With DFT (r2SCAN), we obtain for NbMoCo (space group Fddd) a reflectivity at 450 nm of 59 %, a reflectivity at 550 nm of 62 %, a reflectivity at 633 nm of 62 % and a reflectivity at 650 nm of 63 %.
With DFT (r2SCAN), we obtain for ordered CaCu2Sn0.5Ge1.5 (space group P-4m2, No. 115) a N(EF) with SOC of 0.35 per eV per atom.
With r2SCAN+rVV10 shifted to the HSE06 gap, we obtain for GeSi2As3 (space group C2/m) a computed blueshift of the absorption onset from the bandgap of 0.45 eV, a direct absorption onset at α = 10 μm⁻¹ of 2.51 eV, an absorption coefficient at 589 nm from direct transitions of 3.0 per μm and a photovoltaic efficiency limit of a 0.5 μm film from direct optical transitions of 18.1 %.
With DFT (r2SCAN), we obtain for YScCTe (space group P63mc, No. 186) a 5p orbital population per Te atom (occupied states) of 4.6 and a band center ε_5p − EF of occupied Te states of -3.22 eV.
With DFT (r2SCAN), we obtain for Sr2In3Sn2 (space group C2/m, No. 12) a volume-normalized absorption cross section of a small nanosphere in water (400–700 nm) of 12 μm²/μm³ and a volume-normalized absorption cross section of a small nanosphere in water (700–1350 nm) of 4.0 μm²/μm³.
With DFT (r2SCAN), we obtain for ZrFe4Sb (space group F-43m, No. 216) a magnetization M of 1.50 μ_B/atom.
Calculations on GdMnB4 (space group Pbam, No. 55) with DFT (r2SCAN) yield a density of electronic states at εF of 0.21 per eV per atom.
With DFT (r2SCAN), we obtain for Li2Ti2RhIrGa2 (space group P-4m2) a L* of 79, a CIELAB a* of -1, a CIE 1976 b* coordinate of 2 and a CIELAB chroma C* of 3.